DFT results

formula	system	method	remark	result
amorphous oxide with a metal composition of In:Ga:Zn = 5:1:3	O atom (bonded to 3 In and 1 Zn; 3.43 Å from the defect) at an O vacancy holding one H (charge +1; as H on metal; the missing O was bonded to 1 Ga and 2 Zn; nearest metals Ga at 1.9 Å, Zn at 2.0 Å, Zn at 2.3 Å, In at 3.0 Å and Ga at 3.4 Å)	LAK on r2SCAN geometries	such values missed their lab check; a learned potential made the glass	¹⁷O quadrupolar coupling constant C_Q 2.52 MHz
low-density amorphous structure of InGaZnO$_4$ at 4.75 grams per cubic centimetre	O atom (bonded to 1 In and 2 Ga; 3.95 Å from the defect) at an O vacancy holding two H (charge +2; as one H on metal and a hydroxyl; the missing O was bonded to 2 In and 1 Zn; nearest metals In at 2.0 Å, Zn at 2.5 Å, Zn at 2.8 Å, Zn at 3.7 Å and Ga at 4.0 Å)	HSE06 on r2SCAN geometries	such values missed their lab check; a learned potential made the glass; includes a lasting rearrangement of the glass	¹⁷O quadrupolar coupling constant C_Q 5.40 MHz
amorphous oxide with a metal composition of In:Ga:Zn = 2:1:3	O atom (bonded to 2 In and 2 Zn; 3.01 Å from the defect) at interstitial H (charge -1; as a hydroxyl; nearest metals In at 2.5 Å, Zn at 2.7 Å, In at 2.8 Å, In at 2.8 Å and In at 3.1 Å)	LAK on r2SCAN geometries	such values missed their lab check; a learned potential made the glass; it may ionize in a larger cell; metals trap two of the electrons, and in HSE06 such forms are almost never as stable as charge +1; includes a lasting rearrangement of the glass	¹⁷O quadrupolar coupling constant C_Q 3.42 MHz
amorphous oxide with a metal composition of In:Ga:Zn = 3:1:2	O atom (bonded to 2 In and 2 Zn at 1.88 to 2.22 Å), defect-free, quenched sample 2	r2SCAN with semicore states	such values missed their lab check; a learned potential made the glass	¹⁷O quadrupolar coupling constant C_Q -3.24 MHz
a-In$_2$O$_3$	O atom (bonded to 3 In; to 4 In without the defect; 3.66 Å from the defect) at an O vacancy holding two H (charge +2; as one H on metal and a hydroxyl; the missing O was bonded to 4 In; nearest metals In at 2.1 Å, In at 2.5 Å, In at 2.8 Å, In at 2.9 Å and In at 3.5 Å)	r2SCAN meta-GGA	such values missed their lab check; a learned potential made the glass	¹⁷O quadrupolar coupling constant C_Q 2.27 MHz; electric field gradient asymmetry parameter 0.31
amorphous InGaO_x (In/Ga = 1/2)	O atom (bonded to 1 In and 2 Ga; 3.94 Å from the defect) at interstitial H (charge +1; as a hydroxyl; nearest metals Ga at 2.3 Å, In at 2.5 Å, Ga at 2.7 Å, Ga at 2.8 Å and In at 3.1 Å)	r2SCAN meta-GGA	such values missed their lab check; a learned potential made the glass	¹⁷O quadrupolar coupling constant C_Q 6.50 MHz; electric field gradient asymmetry parameter 0.36
amorphous InZnO_x (In/Zn = 1/1)	O atom (bonded to 2 In and 1 Zn; 3.63 Å from the defect) at an O vacancy holding one H (charge -1; as H on metal; the missing O was bonded to 2 In and 1 Zn; nearest metals In at 1.9 Å, Zn at 2.1 Å, In at 2.2 Å, In at 3.2 Å and Zn at 3.6 Å)	r2SCAN meta-GGA	such values missed their lab check; a learned potential made the glass; the structure isn't a minimum in HSE06; it may ionize in a larger cell; metals trap two of the electrons, and in HSE06 such forms are almost never as stable as charge +1	¹⁷O quadrupolar coupling constant C_Q -3.84 MHz; electric field gradient asymmetry parameter 0.85
amorphous oxide with a metal composition of In:Ga:Zn = 1:3:2	O atom (bonded to 1 In, 1 Ga and 1 Zn; to 1 In, 1 Ga and 2 Zn without the defect; 2.49 Å from the defect) at an O vacancy holding one H (charge -1; as H on metal; the missing O was bonded to 2 In, 1 Ga and 1 Zn; nearest metals In at 2.0 Å, In at 2.2 Å, Ga at 2.2 Å, Zn at 2.3 Å and Ga at 3.5 Å)	HSE06 on r2SCAN geometries	such values missed their lab check; a learned potential made the glass; metals trap two of the electrons, and in HSE06 such forms are almost never as stable as charge +1	¹⁷O quadrupolar coupling constant C_Q 4.52 MHz
amorphous In-Ga oxide (In:Ga = 1:5)	O atom (bonded to 1 In and 2 Ga; to 2 In and 2 Ga without the defect; 2.40 Å from the defect) at an O vacancy holding two H (charge +2; as one H on metal and a hydroxyl; the missing O was bonded to 1 In and 3 Ga; nearest metals Ga at 1.9 Å, Ga at 2.2 Å, Ga at 2.3 Å, In at 2.5 Å and Ga at 3.6 Å)	r2SCAN meta-GGA	such values missed their lab check; a learned potential made the glass; the sign means little, as η is near 1	¹⁷O quadrupolar coupling constant C_Q -3.20 MHz; electric field gradient asymmetry parameter 0.96
amorphous In-Ga-Zn oxide (In:Ga:Zn = 4:2:3)	O atom (bonded to 1 In, 1 Ga and 1 Zn at 1.95 to 2.11 Å), defect-free, quenched sample 1	r2SCAN with semicore states	such values missed their lab check; a learned potential made the glass	¹⁷O quadrupolar coupling constant C_Q 4.29 MHz
amorphous InZnO_x (In/Zn = 1/3)	O atom (bonded to 1 In and 3 Zn; 2.88 Å from the defect) at interstitial H (charge -1; as H on metal; nearest metals In at 2.0 Å, In at 2.1 Å, Zn at 2.4 Å, Zn at 2.6 Å and Zn at 2.7 Å)	HSE06 on r2SCAN geometries	such values missed their lab check; a learned potential made the glass; usually not the lowest form at this charge	¹⁷O quadrupolar coupling constant C_Q -2.74 MHz
amorphous InZnO_x (In/Zn = 1/5)	O atom (bonded to 4 Zn; 2.21 Å from the defect) at an O vacancy holding two H (charge +2; as one H on metal and a hydroxyl; the missing O was bonded to 1 In and 3 Zn; nearest metals Zn at 1.9 Å, Zn at 2.2 Å, In at 2.3 Å, Zn at 2.8 Å and Zn at 3.1 Å)	LAK on r2SCAN geometries	such values missed their lab check; a learned potential made the glass	¹⁷O quadrupolar coupling constant C_Q 3.04 MHz
amorphous oxide with a metal composition of In:Ga:Zn = 1:3:6	O atom (bonded to 1 Ga and 3 Zn; 3.28 Å from the defect) at interstitial H (charge -1; as a hydroxyl; nearest metals Zn at 2.4 Å, Zn at 2.5 Å, Ga at 2.8 Å, Ga at 2.9 Å and Zn at 2.9 Å)	r2SCAN meta-GGA	such values missed their lab check; a learned potential made the glass; it may ionize in a larger cell; metals trap two of the electrons, and in HSE06 such forms are almost never as stable as charge +1	¹⁷O quadrupolar coupling constant C_Q 2.51 MHz; electric field gradient asymmetry parameter 0.87
amorphous In-Ga oxide (In:Ga = 3:1)	O atom (bonded to 4 In; 3.93 Å from the defect) at interstitial H (charge -1; as a hydroxyl; nearest metals In at 2.6 Å, In at 2.7 Å, In at 2.8 Å, In at 2.9 Å and In at 3.1 Å)	r2SCAN meta-GGA	such values missed their lab check; a learned potential made the glass; it may ionize in a larger cell; metals trap two of the electrons, and in HSE06 such forms are almost never as stable as charge +1; the sign means little, as η is near 1	¹⁷O quadrupolar coupling constant C_Q -1.86 MHz; electric field gradient asymmetry parameter 0.98
amorphous oxide with a metal composition of In:Ga:Zn = 2:1:1	O atom (bonded to 2 In and 1 Zn; to 3 In and 1 Zn without the defect; 3.84 Å from the defect) at interstitial H (charge -1; as a hydroxyl; nearest metals Zn at 2.4 Å, Ga at 2.9 Å, In at 2.9 Å, In at 2.9 Å and In at 3.0 Å)	HSE06 on r2SCAN geometries	such values missed their lab check; a learned potential made the glass; it may ionize in a larger cell; metals trap two of the electrons, and in HSE06 such forms are almost never as stable as charge +1; the sign means little, as η is near 1	¹⁷O quadrupolar coupling constant C_Q -3.16 MHz
amorphous In-Ga-Zn oxide (In:Ga:Zn = 2:1:2)	O atom (bonded to 1 In, 1 Ga and 1 Zn; 3.21 Å from the defect) at an O vacancy holding one H (charge +1; as H on metal; the missing O was bonded to 1 In, 1 Ga and 1 Zn; nearest metals Ga at 1.8 Å, Zn at 1.9 Å, In at 2.2 Å, In at 3.5 Å and Ga at 3.5 Å)	HSE06 on r2SCAN geometries	such values missed their lab check; a learned potential made the glass	¹⁷O quadrupolar coupling constant C_Q 4.31 MHz
a-Ga$_2$O$_3$	O atom (bonded to 3 Ga; 2.81 Å from the defect) at an O vacancy (charge 0; the missing O was bonded to 2 Ga; nearest metals Ga at 1.3 Å, Ga at 1.6 Å, Ga at 3.0 Å, Ga at 3.5 Å and Ga at 3.7 Å)	HSE06 on r2SCAN geometries	such values missed their lab check; a learned potential made the glass; includes a lasting rearrangement of the glass	¹⁷O quadrupolar coupling constant C_Q 5.77 MHz
amorphous oxide with a metal composition of In:Ga:Zn = 2:2:1	O atom (bonded to 3 In and 1 Zn at 2.00 to 2.19 Å), defect-free, quenched sample 3	r2SCAN with semicore states	such values missed their lab check; a learned potential made the glass	¹⁷O quadrupolar coupling constant C_Q 1.35 MHz
amorphous GaZnO_x (Ga/Zn = 1/5)	O atom (bonded to 4 Zn; 3.08 Å from the defect) at an O vacancy holding one H (charge +1; as H on metal; the missing O was bonded to 4 Zn; nearest metals Zn at 1.8 Å, Zn at 1.9 Å, Zn at 1.9 Å, Zn at 2.7 Å and Ga at 3.8 Å)	HSE06 on r2SCAN geometries	such values missed their lab check; a learned potential made the glass; the sign means little, as η is near 1	¹⁷O quadrupolar coupling constant C_Q 1.87 MHz
amorphous In-Zn oxide (In:Zn = 2:1)	O atom (bonded to 3 In at 2.10 to 2.16 Å), defect-free, quenched sample 1	r2SCAN with semicore states	such values missed their lab check; a learned potential made the glass	¹⁷O quadrupolar coupling constant C_Q 3.38 MHz
amorphous oxide with a metal composition of In:Ga:Zn = 5:1:6	O atom (bonded to 2 In and 2 Zn; 3.47 Å from the defect) at interstitial H (charge +1; as a hydroxyl; nearest metals Zn at 2.3 Å, In at 2.4 Å, In at 2.5 Å, Zn at 2.6 Å and In at 3.0 Å)	r2SCAN meta-GGA	such values missed their lab check; a learned potential made the glass	¹⁷O quadrupolar coupling constant C_Q -3.49 MHz; electric field gradient asymmetry parameter 0.47
amorphous In-Ga-Zn oxide (In:Ga:Zn = 1:2:1)	O atom (bonded to 4 Zn; to 3 Zn without the defect; 2.49 Å from the defect) at interstitial H (charge -1; as H on metal; nearest metals Zn at 1.8 Å, In at 1.9 Å, Zn at 2.8 Å, Ga at 3.0 Å and Zn at 3.2 Å)	HSE06 on r2SCAN geometries	such values missed their lab check; a learned potential made the glass; usually not the lowest form at this charge; includes a lasting rearrangement of the glass	¹⁷O quadrupolar coupling constant C_Q 2.06 MHz
amorphous oxide with a metal composition of In:Ga:Zn = 4:1:1	O atom (bonded to 3 In and 1 Zn; 2.82 Å from the defect) at an O vacancy holding one H (charge -1; as H on metal; the missing O was bonded to 1 In and 2 Ga; nearest metals Zn at 1.7 Å, In at 1.8 Å, In at 2.3 Å, In at 2.4 Å and Ga at 3.5 Å)	r2SCAN meta-GGA	such values missed their lab check; a learned potential made the glass; metals trap two of the electrons, and in HSE06 such forms are almost never as stable as charge +1	¹⁷O quadrupolar coupling constant C_Q 3.92 MHz; electric field gradient asymmetry parameter 0.65
amorphous In-Zn oxide (In:Zn = 5:1)	O atom (bonded to 3 In and 1 Zn; 3.11 Å from the defect) at an O vacancy (charge +2; the missing O was bonded to 1 In and 2 Zn; nearest metals In at 2.4 Å, Zn at 2.4 Å, Zn at 2.7 Å, In at 3.6 Å and In at 3.7 Å)	LAK on r2SCAN geometries	such values missed their lab check; a learned potential made the glass	¹⁷O quadrupolar coupling constant C_Q -1.82 MHz